Calculated properties

According to r2SCAN+rVV10, amorphous Ta68Hf18Y14 oxide (remark: a learned potential made the glass) has a density (d) of 7.659 g/cm^3, a Young's modulus E of 104.122 GPa, an average coordination number of the cations of 5.913, an average bond length d_avg of 2.048 Å and a ΔE_form of -3.250 eV per atom. At the r2SCAN+rVV10 level, amorphous In60Ga35Sn5 oxide (remark: a learned potential made the glass) shows a density (d) of 6.461 g/cm^3, a Young's modulus E of 112.816 GPa, an average coordination number of the cations of 5.396, an average bond length d_avg of 2.083 Å and a ΔE_form of -1.857 eV per atom. According to r2SCAN, amorphous Ta65Ni35 (remark: a learned potential made the glass) has a mass per unit volume of 14.7 g/cm^3. At the r2SCAN+rVV10 level, a-Hf₀.₅₁Sc₀.₄₉O₁.₇₅₅ (remark: a learned potential made the glass) shows a mass per unit volume of 7.02 g/cm^3. At the r2SCAN+rVV10 level, amorphous Si73Zr20Ca7 oxynitride with 42% N (remark: a learned potential made the glass) shows a mass per unit volume of 3.31 g/cm^3. According to r2SCAN+rVV10, a-AlSiOxNy (Al:Si = 57:43, O:N = 51:49) (remark: a learned potential made the glass) has a mass per unit volume of 3.04 g/cm^3. At the r2SCAN level, Co₀.₈Fe₀.₁P₀.₁ metallic glass (remark: a learned potential made the glass) shows a density (d) of 8.363 g/cm^3, a mean coordination number (MCN) of 12.44, an average bond length d_avg of 2.510 Å and a ΔE_form of -0.007 eV per atom. According to r2SCAN+rVV10, a-Al₀.₇₇Ti₀.₁₄Hf₀.₀₉O₁.₆₁₅ (remark: a learned potential made the glass) has a mass per unit volume of 4.08 g/cm^3. At the a learned potential level, a-SiYScOxNy (Si:Y:Sc = 53:37:10, O:N = 85:15) shows a mass per unit volume of 3.727 g/cm^3, an atomic density (N) of 75.955 atoms/nm³ and an average coordination number of the cations of 5.156. According to r2SCAN+rVV10, a-Hf₀.₄₇Zr₀.₂₈Ta₀.₁₃Al₀.₁₂O₂.₀₀₅ (remark: a learned potential made the glass) has a mass per unit volume of 7.54 g/cm^3. According to r2SCAN+rVV10, amorphous 32.1Ta2O5·17.2Al2O3·26.9ZrO2·23.9HfO2 (remark: a learned potential made the glass) has a mass per unit volume of 6.81 g/cm^3. According to r2SCAN+rVV10, amorphous Sb10Te83Se7 (remark: a learned potential made the glass) has a density (d) of 5.729 g/cm^3, a Young's modulus E of 19.621 GPa, a mean coordination number (MCN) of 2.383, an average bond length d_avg of 2.844 Å and a ΔE_form of 0.083 eV per atom. At the r2SCAN+rVV10 level, a-In₀.₆₉Sn₀.₂₁Zn₀.₁O₁.₅₆ (remark: a learned potential made the glass) shows a mass per unit volume of 6.73 g/cm^3. At the r2SCAN+rVV10 level, a-As₂₇Ge₃₆P₇Te₃₀ (remark: a learned potential made the glass) shows a mass per unit volume of 5.16 g/cm^3. According to a learned potential, a-Si₀.₈₈Al₀.₁₂O₁.₉₄ has a mass per unit volume of 2.227 g/cm^3, an atomic density (N) of 66.828 atoms/nm³ and an average coordination number of the cations of 3.996. According to a learned potential, amorphous Si69Al31 oxynitride with 37% N has a mass per unit volume of 2.742 g/cm^3, an atomic density (N) of 81.971 atoms/nm³ and an average coordination number of the cations of 4.076.